First-principles data

With DFT (LDA), we obtain for S6 Sr2 Ti1 Zr1 (P4/mmm) a density of states within about 0.2 eV of the Fermi level of 0.176 states/eV per atom.

Calculations on O6 Ru1 Sr2 Ti1 (P4/mmm) with DFT-PBE yield a density of states within about 0.2 eV of the Fermi level of 0.342 states/eV per atom.

With WC, we obtain for Ag1 Co1 (P-6m2) (ε_[1-100] = -3.6%, uniaxial) a density of states within about 0.2 eV of the Fermi level of 1.161 states/eV per atom, a mean Fermi velocity of 2.953 10⁵ m/s, a spin polarisation near the Fermi level of -75.22 % and a largest spin moment on one atom of 1.753 μB.

Calculations on Ni3Al2Sb2 (Cm) (+3.6% shear strain between [001] and [010]) with DFT-PBE yield a density of states within about 0.2 eV of the Fermi level of 0.418 states/eV per atom, an energy relative to the unstrained cell of 4.348 meV/atom and a shear stress of 2.348 GPa.